{"formula": "alpha-molybdenum(IV) telluride", "xc": "LDA", "lowest zone-centre optic mode frequency (negative when imaginary) [1/cm]": 28.31}
{"formula": "SBr", "sg": "Aea2", "case": "under 4 GPa", "xc": "HSE06+D3", "lowest zone-centre optic mode frequency (negative when imaginary) [1/cm]": 40.34}
{"formula": "Eu2CuZn", "sg": "R3m", "xc": "r2SCAN+D3(BJ)", "lowest zone-centre optic mode frequency (negative when imaginary) [1/cm]": 58.69}
{"formula": "PtBiTe", "sg": "Pmn2_1", "case": "lattice fixed to that of PtSbTe", "xc": "r2SCAN", "lowest zone-centre optic mode frequency (negative when imaginary) [1/cm]": 54.34}
{"formula": "WRu3Si4", "sg": "R3", "case": "on the lattice of WRu3Ge4", "xc": "r2SCAN", "lowest zone-centre optic mode frequency (negative when imaginary) [1/cm]": 122.3}
{"formula": "CaAgAl4Ge2", "sg": "R-3m", "xc": "PBEsol", "lowest zone-centre optic mode frequency (negative when imaginary) [1/cm]": 64.85}
{"formula": "Ni2PtAl3", "sg": "Cmmm", "case": "lattice fixed to that of Ni2CuAl3", "xc": "HSE06", "lowest zone-centre optic mode frequency (negative when imaginary) [1/cm]": 89.30}
{"formula": "Ba4BiAsO8", "sg": "Cmmm", "case": "lattice fixed to that of Ba4BiSbO8", "xc": "r2SCAN", "lowest zone-centre optic mode frequency (negative when imaginary) [1/cm]": -66.16, "one-third of the trace of the high-frequency dielectric tensor": 4.629, "isotropically averaged refractive index n(λ → ∞)": 2.152}
{"formula": "lead diselenide (PbSe2)", "sg": "Pa-3", "case": "+1.2% equibiaxial strain in (111)", "xc": "r2SCAN", "lowest zone-centre optic mode frequency (negative when imaginary) [1/cm]": 16.59}
{"formula": "tristrontium aluminate (Sr3Al2O6)", "sg": "I4/mmm", "xc": "r2SCAN", "lowest zone-centre optic mode frequency (negative when imaginary) [1/cm]": 95.04, "directionally averaged lattice thermal conductivity κL at 300 K [W/(m K)]": 8.828, "κ_lat ⊥ c at 300 K [W/(m K)]": 10.06, "lattice thermal conductivity κL along c at 300 K [W/(m K)]": 6.372, "mean phonon thermal conductivity κph at 300 K, excluding phonon-isotope scattering [W/(m K)]": 8.858}
{"formula": "ordered In0.25Al0.75Sb", "sg": "I-42m", "xc": "r2SCAN", "lowest zone-centre optic mode frequency (negative when imaginary) [1/cm]": 59.99, "directionally averaged lattice thermal conductivity κL at 300 K [W/(m K)]": 21.14, "κ_lat ⊥ c at 300 K [W/(m K)]": 21.82, "lattice thermal conductivity κL along c at 300 K [W/(m K)]": 19.79, "mean phonon thermal conductivity κph at 300 K, excluding phonon-isotope scattering [W/(m K)]": 21.43}
{"formula": "HfPdCuSn2", "sg": "I-4m2", "xc": "PET-OMat-S (machine-learned potential)", "lowest zone-centre optic mode frequency (negative when imaginary) [1/cm]": 47.46}